Simulation summary

crystal  symmetry  system  method  remark  result
triclinic Lu$_{4}$Zr$_{3}$O$_{12}$  P-1, No. 2  at T = 300 K  r2SCAN meta-GGA  -  κ$_{lat}$ 4.9 W/(m K); isotope-pure lattice thermal conductivity (LTC) 5.0 W/(m K); lattice thermal conductivity at a crystallite size of 100 nm 3.2 W/(m K); lattice contribution to the thermal diffusivity 1.9 mm²/s; C$_{V}$/V 2.55 MJ/(m³ K); heat-capacity-weighted phonon–phonon linewidth in per cent of frequency 2.4
monoclinic strontium gallate (SrGa$_{2}$O$_{4}$)  P2$_{1}$, No. 4  -  r2SCAN meta-GGA  signs depend on the cell's orientation  bare electronic contribution to r$_{32}$ -0.26 pm/V; bare electronic contribution to r$_{22}$ 0.18 pm/V; bare electronic contribution to r$_{12}$ -0.04 pm/V; bare electronic contribution to r$_{52}$ 0.08 pm/V; bare electronic contribution to r$_{43}$ -0.26 pm/V; bare electronic contribution to r$_{61}$ -0.04 pm/V
orthorhombic dithallium pentasulfide (Tl$_{2}$S$_{5}$)  P2$_{1}$2$_{1}$2$_{1}$, No. 19  -  r2SCAN+rVV10 and r2SCAN  -  dimensionless Fröhlich coupling strength for electrons 2.81; binding energy of the electron polaron 41 meV; polaron mass for electrons 1.9 m_e; Fröhlich α (holes) 3.78; hole polaron binding energy 55 meV; polaron-renormalized hole effective mass 4.6 m_e
orthorhombic ScInO$_{3}$  Pnma, No. 62  mobile holes (h⁺)  HSE06 + spin-orbit coupling  -  thermopower S with 1e+18 carriers/cm³ at 300 K 578 uV/K; thermopower S with 1e+19 carriers/cm³ at 300 K 380 uV/K; thermopower S with 1e+20 carriers/cm³ at 300 K 194 uV/K; thermopower S with 1e+21 carriers/cm³ at 300 K 63 uV/K
trigonal La$_{3}$PtGa$_{5}$O$_{14}$  P321, No. 150  -  r2SCAN meta-GGA  -  n$_{o}$ 2.006; n$_{c}$ 2.058
Sr5P8  C2/m  at 600 K  r2SCAN+rVV10  -  wavenumber below which vibrational modes carry 50% of the heat current 58 cm^-1; wavenumber below which vibrational modes carry 90% of the heat current 122 cm^-1
Cr-jarosite KCr$_{3}$(SO$_{4}$)$_{2}$(OH)$_{6}$  -  -  r2SCAN+U  -  one-dimensional rms displacement of K atoms at 298 K 0.117 Å; one-dimensional rms displacement of Cr atoms at 298 K 0.070 Å; one-dimensional rms displacement of H atoms at 298 K 0.153 Å; one-dimensional rms displacement of S atoms at 298 K 0.074 Å; one-dimensional rms displacement of O atoms at 298 K 0.095 Å
monoclinic Ca$_{2}$Ag$_{3}$AsO$_{6}$  C2/m, No. 12  mobile holes (h⁺)  HSE06 + spin-orbit coupling  -  thermopower S with 1e+18 carriers/cm³ at 600 K 697 uV/K; thermopower S with 1e+19 carriers/cm³ at 600 K 499 uV/K; thermopower S with 1e+20 carriers/cm³ at 600 K 306 uV/K; thermopower S with 1e+21 carriers/cm³ at 600 K 147 uV/K
hexagonal K$_{3}$Mo$_{2}$O$_{7}$Br  P6$_{3}$/mmc, No. 194  -  r2SCAN meta-GGA  -  static dielectric constant ε$_{0}$ 8.1
CsFe2S3  Cmcm  -  r2SCAN+rVV10  -  theoretical E$_{g}$ 1.37 eV
AgP3Se6  C2  -  r2SCAN + spin-orbit coupling  The undoped crystal's own electrons and holes change the coefficient by 10 μV/K or more up to 10¹⁸ per cm³ at 900 K, and the second set's often at heavier doping and lower temperature too. Those values hang on the gap, and on giving electrons and holes the same relaxation time. r2SCAN usually makes a gap too narrow. HSE06 gives these bands a gap of 1.38 eV  relaxation-time-normalized electrical conductivity of the undoped crystal along its most conductive axis at 600 K 0.00032 ×10¹⁸ per Ω m s; relaxation-time-normalized electrical conductivity of the undoped crystal along its most conductive axis at 900 K 0.016 ×10¹⁸ per Ω m s; undoped conductivity-to-relaxation-time ratio in the second most conductive principal direction at 600 K 0.00026 ×10¹⁸ per Ω m s; undoped conductivity-to-relaxation-time ratio in the second most conductive principal direction at 900 K 0.014 ×10¹⁸ per Ω m s; undoped σ/τ along the least conducting axis at 600 K 0.00016 ×10¹⁸ per Ω m s; undoped σ/τ along the least conducting axis at 900 K 0.0080 ×10¹⁸ per Ω m s
tetragonal CuBe$_{2}$GaSe$_{4}$  I-42m, No. 121  -  r2SCAN meta-GGA  -  C$_{11}$ 113 GPa; C$_{12}$ 55.0 GPa; C$_{13}$ 57.1 GPa; C$_{33}$ 116 GPa; C$_{44}$ 55.1 GPa; C$_{66}$ 53.8 GPa
monoclinic CuScF$_{5}$  C2/c, No. 15  at T = 300 K  r2SCAN meta-GGA  -  median mean free path of heat-carrying phonons 4.3 nm; median group speed of heat-conducting phonon modes 2.8 km/s; median lifetime of heat-carrying phonons 1.8 ps
AgAuGa2Te4  I-4  -  r2SCAN + spin-orbit coupling  The undoped crystal's own electrons and holes change the coefficient by 10 μV/K or more up to 10¹⁸ per cm³ at 300 K, up to 10¹⁹ at 600 K and up to 10¹⁹ at 900 K, and the second set's often at heavier doping and lower temperature too. Those values, of which some even have their sign reversed, hang on the gap, and on giving electrons and holes the same relaxation time. r2SCAN usually makes a gap too narrow. HSE06 gives these bands a gap of 0.58 eV  intrinsic thermopower at 300 K with a scattering rate proportional to the density of states -245 uV/K; intrinsic thermopower at 600 K with a scattering rate proportional to the density of states -123 uV/K; intrinsic thermopower at 900 K with a scattering rate proportional to the density of states -86 uV/K
tetragonal Ba$_{2}$CoSi$_{2}$O$_{7}$  -  -  r2SCAN+U and HSE06  -  largest ω$_{LO}$ among the polar modes 1050 cm^-1
monoclinic NiPt$_{3}$Si$_{4}$  P2$_{1}$/m, No. 11  -  r2SCAN meta-GGA  -  ħω_p 4.4 eV; ⟨v_F²⟩^(1/2) 0.66 ×10⁶ m/s; density of states at the Fermi level for both spins 0.25 per eV per atom; electron-phonon coupling strength 0.36; electron–phonon transport coupling constant λ$_{tr}$ 0.40; λ$_{tr}$-weighted median phonon energy 13 meV